Cl-covered Si(111) at 11.7 Cl atoms/nm², starting from the clean (2×2) reconstruction with adatoms and rest atoms, in-plane supercell area: 1.53 nm2
functional: r²SCAN+rVV10
remark: a rebuilt layer, which a real surface needn't reach
Q<sub>Bader</sub> (mean, before modification) of surface Si that ends up bonded to 1 added Cl: 0.01 e
final-state mean Bader charge of surface silicon bonded to 1 added Cl: 0.67 e
mean interatomic distance, prior to modification, along the Si–Si back bonds that stay intact, for surface Si binding 1 added Cl: 2.385 Å
final mean length of surviving Si–Si back bonds at surface Si coordinated by 1 added Cl: 2.347 Å

gas-phase oxidative addition WCp2 + N2H4 → W(NH2)2Cp2
functional: PBE0-D3(BJ) on a saddle from the learned potential OrbMol-v2
remark: not checked against measurements; DFT didn't confirm this saddle; strong spin-orbit coupling is left out
singlet transition-state energy without ZPE relative to the free reactants: 160.8 kJ/mol
relative electronic energy of the TS, triplet path, referenced to infinitely separated reactants: 185.2 kJ/mol

YAG (yttrium aluminum garnet) in Ia-3d, cubic, C<sub>Y</sub> center
functional: r2SCAN
remark: this charge state isn't settled
local magnetic moment on the C atom in charge state 0, within its PAW sphere: 0.46 μ_B

magnesium fluoride in P4<sub>2</sub>/mnm, tetragonal, rutile type, shear system (010)[001], other stress components held at zero
functional: r2SCAN
true (Cauchy) shear stress when sheared by 38.5%: 14.1 GPa
true (Cauchy) shear stress when sheared by 40.2%: 13.9 GPa
true (Cauchy) shear stress when sheared by 42%: 13.2 GPa

amorphous mixed oxide of indium, gallium and zinc in the atomic proportions 2:3:1, O atom (bonded to 2 In and 1 Ga; 3.00 Å from the defect) at interstitial H (charge +1; as a hydroxyl; nearest metals Ga at 2.5 Å, In at 2.6 Å, In at 2.6 Å, In at 2.8 Å and Zn at 3.2 Å)
functional: HSE06 on r²SCAN geometries
remark: such values missed their lab check; a learned potential made the glass; includes a lasting rearrangement of the glass
C_Q(¹⁷O): 4.85 MHz

the gas-phase protolysis RuF5 + HCOOH → Ru(HCOO)F4 + HF
functional: r²SCAN-D4//ωB97X-D3(BJ)
remark: the same calculation in ωB97M-V missed its lab check on activation energies
ΔH‡(298 K) from separated reactants on the quartet surface: -66.1 kJ/mol

the reaction cyclo[CH2CH2CH2CHCH]* → cyclo[CH2CH2CHCHCH]* + H* on Ir(100)
functional: rev-vdW-DF2
remark: this method missed its lab check
reaction barrier measured from the adsorbed reactant: 0.38 eV
transition-state energy referenced to the vapour-phase reactant: -1.47 eV

wurtzite Zn0.67Mg0.33O with Ge on 4.17% of the cation sites and compensating vacancies on 4.17% of the cation sites, stress-free, one quasi-random Zn28Mg16Ge2O48 cell, single domain
functional: HSE06
remark: not checked against measurements
piezoelectric tensor component e<sub>33</sub>: 1.36 C/m²
piezoelectric tensor component e<sub>31</sub>: -0.49 C/m²
piezoelectric tensor component e<sub>15</sub>: -0.38 C/m²
effective thin-film piezoelectric coefficient e<sub>31</sub>,f: -1.20 C/m²

(101) face of alpha-cristobalite SiO<sub>2</sub> carrying 4.9 hydroxyls per square nanometre as single silanols, C atom (in C9H21O3Ti; bonded to 3 H and C; one of 6 alike) of the adsorbed product of the step O-SiMe3* + Ti(OiPr)4 → O-Ti(OiPr)3* + SiMe3(OiPr) (earlier: SiMe3(NMe2) binds at O-H and loses NMe2 as HNMe2), adsorbate coverage of 0.61 per nm²
functional: PBEsol ΔSCF on r²SCAN+rVV10 geometries
remark: its lab check passed, but had no case like this; the product may have lower forms
E<sub>B</sub>(C 1s) (adsorbate-free surface E<sub>vac</sub> = 0, calibrated to one experimental line): 290.22 eV

amorphous ternary oxide containing indium and gallium in a mole ratio of 2 to 1, In atom (with a share of the trapped electrons; neighbours O at 2.12, 2.19, 2.20 and 2.27 Å; nearest metal In at 2.77 Å; 3.79 Å from the defect) at interstitial H (charge -1; as a hydroxyl; nearest metals In at 2.4 Å, In at 2.5 Å, In at 2.5 Å, In at 2.6 Å and Ga at 3.0 Å)
functional: LAK ΔSCF on r²SCAN geometries
remark: not checked against measurements; a learned potential made the glass; metals trap two of the electrons, and in HSE06 such forms are almost never as stable as charge +1; includes a lasting rearrangement of the glass; without the cell's charged background, about 0.2 eV higher per unit of positive charge
In 3d core-level binding energy shift relative to the In average in the defect-free film: -0.56 eV

amorphous mixed oxide of indium, gallium and zinc in the atomic proportions 2:1:2, O atom (bonded to 3 In and 1 Ga; 3.77 Å from the defect) at interstitial H (charge -1; as a hydroxyl; nearest metals Ga at 2.3 Å, Ga at 2.5 Å, Ga at 2.6 Å, Zn at 2.6 Å and In at 2.6 Å)
functional: r2SCAN
remark: not checked against measurements; a learned potential made the glass; metals trap two of the electrons, and in HSE06 such forms are almost never as stable as charge +1; includes a lasting rearrangement of the glass; without the cell's charged background, about 0.2 eV higher per unit of positive charge; with the core hole its sign may differ
initial-state oxygen 1s core-electron binding energy minus its mean value in the film without defects: 0.28 eV
O 1s binding energy shift in the initial-state approximation, relative to the same atom without the defect: 0.27 eV

amorphous ternary oxide containing gallium and zinc in a mole ratio of 1 to 2, O atom (bonded to 1 Ga and 3 Zn; to 1 Ga and 2 Zn without the defect; 3.74 Å from the defect) at interstitial H (charge +1; as a hydroxyl; nearest metals Ga at 2.4 Å, Zn at 2.5 Å, Zn at 2.6 Å, Zn at 2.8 Å and Ga at 2.9 Å)
functional: r2SCAN
remark: such values missed their lab check; a learned potential made the glass; includes a lasting rearrangement of the glass
C_Q(¹⁷O): -2.89 MHz
η (EFG): 0.52

aluminum arsenide in F-43m, cubic, Al knock-on, E<sub>PKA</sub> = 24.8 eV, single run, coordination 4 As, 144-atom box, 0 K, recoil angle ≈3° to [111] and 3° to a PKA-to-neighbor bond vector, impact parameter b = 0.1 Å for As 2.5 Å ahead
functional: PBEsol on r²SCAN geometries
remark: not checked against measurements
maximum potential energy along the trajectory relative to the perfect crystal: 17.57 eV

cobalt disilicide in Fm-3m, cubic, random substitution of cobalt by nickel, concentration 17% on the cobalt sublattice, 5.8 per 100 sites overall
functional: LDA on PBEsol geometries
Fermi-level DOS per atom: 0.28 states/(eV atom)

V2N in P-31m, Na migration by the vacancy mechanism, on V's site, paired with a vacancy of V
functional: r2SCAN
remark: this method missed its lab check
E<sub>a</sub> for diffusion at constant c<sub>v</sub>: 2.33 eV

4H-SiC(000-1), with one H on each top C atom, after adsorbing 2.0 HF per nm², 0.98 nm² cell
functional: HSE06//r²SCAN+rVV10
remark: a rebuilt layer, which a real surface needn't reach; on the hexagonally stacked one of this polytype's two terraces; r2SCAN+rVV10 missed its lab check on level shifts
change in vacuum level on surface modification, aligned to the potential in the slab interior: 1.04 eV

ordered Mg<sub>0.25</sub>Zn<sub>0.75</sub>Se in P-43m, cubic, Mo<sub>i</sub> center, ordered alloy, elemental reference states for all atomic chemical potentials
functional: HSE06
remark: a lower state may be missing; a hybrid suits this metal reservoir poorly; not checked against measurements
energy of defect formation with the Fermi level at the gap centre: 3.44 eV
lowest-formation-energy charge state at midgap: 2 e
defect formation energy ΔH<sub>D</sub>,q (q = +3, E<sub>F</sub> = E<sub>V</sub>): 0.11 eV
defect formation energy ΔH<sub>D</sub>,q (q = +2, E<sub>F</sub> = E<sub>V</sub>): 0.80 eV
defect formation energy ΔH<sub>D</sub>,q (q = +1, E<sub>F</sub> = E<sub>V</sub>): 2.33 eV
defect formation energy ΔH<sub>D</sub>,q (q = 0, E<sub>F</sub> = E<sub>V</sub>): 4.67 eV

Ni adatom on Au(100)
functional: transition-state theory on RPBE with r²SCAN+rVV10's prefactor
remark: the same calculation in r2SCAN+rVV10 missed its lab check on barriers
Γ<sub>hop</sub> per path in the easiest direction at 25 °C: 0.00060 s⁻¹
Γ<sub>hop</sub> per path in the easiest direction at 100 °C: 0.94 s⁻¹
Γ<sub>hop</sub> per path in the easiest direction at 250 °C: 4100 s⁻¹
Γ<sub>hop</sub> per path in the easiest direction at 400 °C: 420000 s⁻¹

thermal ALD of Mo on Mo(110) from MoH2(EtCp)2, then NH3, then H2, doses: 10 Pa for 2 s then 100 Pa for 10 s then 100 Pa for 10 s, with 5 s purges
functional: a mean-field microkinetic model on optB88-vdW//rev-vdW-DF2 (worse than guessing on published processes)
remark: this model missed its lab check; the precursor already loosens a ligand as it lands; the model has no sink for the precursor's carbon, so any that stays limits growth; no growth of Mo, with solid C favoured; that may be false, as this functional puts deposition too far uphill
net GPC (Mo, 200 °C): 0.00 atoms/nm²

shorted metal-ferroelectric-metal structure of Pca2_1 Hf<sub>0.5</sub>Zr<sub>0.5</sub>O<sub>2</sub>(001) with Mo(110) as top and bottom electrodes, N = 8 cation planes, ordered solid solution, bcc Mo coherently strained to the film, abrupt single-domain slab, polarization measured from cubic Fm-3m fluorite, P along bottom→top, one H atom inserted between cation planes 7 and 8 from the bottom, one H per 79 Å² in-plane, neutral cell, planes indexed from the interface the polarization points away from
functional: r²SCAN+rVV10
remark: not checked against measurements
ΔE<sub>band</sub> relative to E<sub>F</sub> at cation plane no. 1 (defective − defect-free): 0.05 eV
ΔE<sub>band</sub> relative to E<sub>F</sub> at cation plane no. 2 (defective − defect-free): 0.12 eV
ΔE<sub>band</sub> relative to E<sub>F</sub> at cation plane no. 3 (defective − defect-free): 0.19 eV
ΔE<sub>band</sub> relative to E<sub>F</sub> at cation plane no. 4 (defective − defect-free): 0.25 eV
ΔE<sub>band</sub> relative to E<sub>F</sub> at cation plane no. 5 (defective − defect-free): 0.30 eV
ΔE<sub>band</sub> relative to E<sub>F</sub> at cation plane no. 6 (defective − defect-free): 0.32 eV

amorphous mixed oxide of indium, gallium and zinc in the atomic proportions 1:4:1, O atom (bonded to 2 In and 1 Ga; 3.52 Å from the defect) at an O vacancy holding one H (charge -1; as H on metal; the missing O was bonded to 2 Ga and 1 Zn; nearest metals Ga at 1.5 Å, Ga at 1.5 Å, Zn at 2.1 Å, Zn at 3.5 Å and Zn at 3.6 Å)
functional: r2SCAN
remark: such values missed their lab check; a learned potential made the glass; metals trap two of the electrons, and in HSE06 such forms are almost never as stable as charge +1
C_Q(¹⁷O): 5.54 MHz
η (EFG): 0.47

reaction SiH<sub>3</sub>CH<sub>3</sub>* → SiH<sub>2</sub>CH<sub>3</sub>* + H* on Si-terminated PtSi(011) (axes b < a < c) precovered with 6.3 Cl per nm², periodic surface cell of 1.58 square nanometres
functional: harmonic transition-state theory on r²SCAN+rVV10//rev-vdW-DF2
remark: the same calculation in rev-vdW-DF2 missed its lab check on clean surfaces' barriers; the surface itself rearranges
200 °C forward rate constant, log10(k/s⁻¹): 5.3
300 °C forward rate constant, log10(k/s⁻¹): 6.2
400 °C forward rate constant, log10(k/s⁻¹): 6.9
log10 of the reverse rate coefficient in s⁻¹ per surface site at 300 °C, for unit coverages of the reacting species: 7.0
log10 of the reactive sticking coefficient at 300 °C, neglecting site blocking by the layer: -7.1

Si-on-Al substitutional defect near the amorphous Al<sub>2</sub>O<sub>3</sub>/amorphous SiO<sub>2</sub> heterointerface, z = 0.1 Å into a-Al<sub>2</sub>O<sub>3</sub> (z = 0 at interface 2), bonding neighbors: 4 O
functional: HISS
remark: one site in one model; includes a wider rearrangement of the stack; not converged with the cell's size; the same calculation in HSE06 missed its lab check
+1/-1 trap level above the valence band edge of amorphous Al<sub>2</sub>O<sub>3</sub>: 5.29 eV

monoclinic (P21/c) ZrO2 with Sr on 3.12% of the cation sites and Mo on 3.12% of the cation sites, stress-free, one quasi-random Zr30SrMoO64 cell
functional: HSE06 on r²SCAN+rVV10 geometries
remark: not checked against measurements
highest occupied level relative to that of the polar Pca2_1 phase, aligned at the anions: -0.04 eV
conduction-band-minimum shift from the polar Pca21 phase's value, anion-aligned: -0.14 eV